First-principles data

Pd2PtGe [Fmmm]
functional: r2SCAN
electronic DOS at the Fermi energy: 0.15 per eV per atom

Y5Mg4Ru4 [I4/m]
functional: r2SCAN
remark: metallic, and in good metals electrons carry most of the heat
ratio of bulk modulus to shear modulus: 2.55
vl: 4.64 km s⁻¹
sound velocity vT (shear mode): 2.35 km s⁻¹
average sound velocity: 2.64 km s⁻¹
Debye characteristic temperature: 283 K
lower limit of lattice thermal conductivity: 0.68 W/mK

K3AgNp2S6 [C2/m]
functional: r²SCAN+rVV10
electron DOS mass mde: 12 mₑ
electron effective density of states (Nc) at 300 K: 1.1e+21 per cm³
energy of the next same-spin conduction band above the lowest conduction band: 0.01 eV
effective mass (holes): 7.6 mₑ
hole DOS mass mdh: 9.1 mₑ
hole effective density of states (Nv) at 300 K: 6.9e+20 per cm³

Mn2(PO4)F (manganese(II) phosphate fluoride) [C2/c]
functional: r²SCAN+U shifted to the HSE06 gap
n(589 nm) at 17° from the a axis: 1.67
refractive index for 589 nm light polarised parallel to the b-axis: 1.68
refractive index at 589 nm at 13° to the c axis: 1.69